{"formula": "Si3N4/Al0.25Ga0.75N system (polar Al0.25Ga0.75N orientations)", "case": "Al atom (bonded to 3 N at 1.86 to 1.90 Å and 1 Se at 2.38 Å; bonded to the added Se; 1.0 Å into the Al0.25Ga0.75N from the interface at the metal face (0001) of Al0.25Ga0.75N) at an N dangling bond (backed by two Si and one Al) with Se in place of the N (charge +2; 1.4 Å into the amorphous Si3N4 from the interface at the metal face (0001) of Al0.25Ga0.75N) in a stack", "xc": "HSE06 ΔSCF", "remark": "atoms' shifts narrowly missed their lab check; one small model of the interface; includes a wider rearrangement of the stack; its carriers may lie in a trap of the stack's own; a bond of the stack has broken; the frozen core made Al's shifts 12% off in test molecules", "Al 2p core-level shift (CLS) from the mean binding energy inside the Al0.25Ga0.75N in the absence of the defect [eV]": 0.80}
{"formula": "2H-AlN", "case": "P replacing N (PN), charge +4, atom: Al with 4 N at 1.83 to 2.01 Å, 2 Al at 2.55 to 2.56 Å and 1 P at 2.57 Å, 2.6 Å from the defect", "xc": "PBEsol ΔSCF on r2SCAN geometries", "remark": "such values missed their lab check, which had only other elements; metastable, as the same atoms form a lower defect; an unsure alignment", "ΔBE(Al 2p) vs. defect-free bulk [eV]": 2.05}
{"formula": "Al2O3/GaN(0001) interface", "case": "Al atom (bonded to 1 H at 1.62 Å and 4 O at 1.86 to 1.91 Å; bonded to the added H; 4.3 Å into the amorphous Al2O3 from the interface at the Ga face (0001) of GaN) at interstitial H (charge -1; 5.2 Å into the amorphous Al2O3 from the interface at the Ga face (0001) of GaN) in a stack", "xc": "HSE06 ΔSCF", "remark": "atoms' shifts narrowly missed their lab check; one small model of the interface; the glass has partly ordered; atoms move off their sites; the frozen core made Al's shifts 12% off in test molecules", "ΔE_B(Al 2p) relative to the same atom in the defect-free system [eV]": -1.06}
{"formula": "Al2O3 on SiO2 (both amorphous)", "case": "Al atom (bonded to 4 O at 1.75 to 1.91 Å; 3.1 Å from the defect's centre; 1.8 Å into the amorphous Al2O3 from the interface) at an O vacancy with added 2 H (charge +4; 2.0 Å into the amorphous Al2O3 from the interface) in a stack", "xc": "HSE06 ΔSCF", "remark": "atoms' shifts narrowly missed their lab check; one small model of the interface; includes a wider rearrangement of the stack; an unsure alignment; atoms move off their sites; the passivant doesn't stay bonded at the defect; the frozen core made Al's shifts 12% off in test molecules", "ΔE_B(Al 2p) relative to the same atom in the defect-free system [eV]": 3.63}
{"formula": "Al2O3 on Al0.25Ga0.75N(0001)", "case": "Al atom (bonded to 3 N at 1.90 to 1.99 Å and 1 Ga at 2.72 Å; 1.8 Å from the defect's centre; 3.7 Å into the Al0.25Ga0.75N from the interface at the Ga face (0001) of Al0.25Ga0.75N) at an N vacancy (charge -1; 4.0 Å into the Al0.25Ga0.75N from the interface at the Ga face (0001) of Al0.25Ga0.75N) in a stack", "xc": "PBEsol ΔSCF on HSE06 geometries", "remark": "atoms' shifts narrowly missed their lab check; one small model of the interface; the glass has partly ordered; the frozen core made Al's shifts 12% off in test molecules", "Al 2p core-level shift (CLS) from the mean binding energy inside the Al0.25Ga0.75N in the absence of the defect [eV]": -0.41, "Al 2p initial-state shift with respect to the average binding energy in the interior of the Al0.25Ga0.75N without the defect [eV]": 0.12, "screening contribution to the Al 2p core-level shift, referenced to the average inside the Al0.25Ga0.75N without the defect [eV]": -0.53}
{"formula": "pseudomorphic Al0.25Ga0.75N on GaN(0001)", "case": "Al atom (bonded to 1 H at 1.77 Å and 4 N at 1.92 to 2.00 Å; bonded to the added H; 4.2 Å into the Al0.25Ga0.75N from the interface at the Ga face (0001) of GaN) at interstitial H (charge -1; 4.8 Å into the Al0.25Ga0.75N from the interface at the Ga face (0001) of GaN) in a stack", "xc": "PBEsol ΔSCF on HSE06 geometries", "remark": "atoms' shifts narrowly missed their lab check; one small model of the interface; the alloy is an ordered stand-in; the frozen core made Al's shifts 12% off in test molecules", "ΔE_B(Al 2p) relative to the same atom in the defect-free system [eV]": -0.60, "initial-state term of ΔE_B(Al 2p) relative to the same atom in the defect-free model [eV]": -0.51}
{"formula": "Ti3AlC(001)/m-HfO2(001)/Ti3AlC(001) stack", "case": "Al atom (bonded to 1 O at 1.86 Å and 7 Ti at 2.79 to 3.07 Å; bonded to the added O; in the electrode's outer plane) at interstitial O (1.9 Å into the monoclinic HfO2(001) from the electrode's outer plane) in a stack", "xc": "PBEsol ΔSCF on r2SCAN geometries", "remark": "atoms' shifts narrowly missed their lab check; one small model of the interface; the stack's own moments are left out; the frozen core made Al's shifts 12% off in test molecules", "ΔE_B(Al 2p) relative to the same atom in the defect-free system [eV]": 0.55, "initial-state term of ΔE_B(Al 2p) relative to the same atom in the defect-free model [eV]": 0.31, "final-state component of the Al 2p CLS vs. the same atom in the defect-free cell [eV]": 0.24}
{"formula": "rhombohedral AlLaO3", "sg": "No. 167", "case": "Sn replacing Al (SnAl), charge -1, atom: Al with 6 O at 1.79 to 1.94 Å, 3.7 Å from the defect", "xc": "HSE06 ΔSCF on r2SCAN geometries", "remark": "such values missed their lab check, which had only other elements", "ΔBE(Al 2p) vs. defect-free bulk [eV]": -0.43}
{"formula": "Al2O3 on 4H-SiC(0001)", "case": "Al atom (bonded to 4 O at 1.71 to 1.78 Å; 3.0 Å from the defect's centre; 5.8 Å into the amorphous Al2O3 from the interface at the Si face (0001) of 4H-SiC) at an O vacancy (charge +2; 2.9 Å into the amorphous Al2O3 from the interface at the Si face (0001) of 4H-SiC) in a stack", "xc": "r2SCAN ΔSCF on HSE06 geometries", "remark": "atoms' shifts narrowly missed their lab check; one small model of the interface; includes a wider rearrangement of the stack; atoms move off their sites; the frozen core made Al's shifts 12% off in test molecules", "aluminum 2p binding energy minus its average over the interior of the amorphous Al2O3 lacking the defect [eV]": 0.19}
{"formula": "orthorhombic-phase (100) Hf0.5Zr0.5O2 on top of a-Al2O3", "case": "Al atom (bonded to 5 O at 1.79 to 1.90 Å; 2.3 Å from the defect's centre; 0.8 Å into the amorphous Al2O3 from the interface) at an O vacancy (charge -1; spin moment 1 μB; at the interface) in a stack", "xc": "HSE06 ΔSCF", "remark": "atoms' shifts narrowly missed their lab check; one small model of the interface; the alloy is an ordered stand-in; the mean of any spin-split line; the frozen core made Al's shifts 12% off in test molecules", "ΔE_B(Al 2p) relative to the same atom in the defect-free system [eV]": -0.28}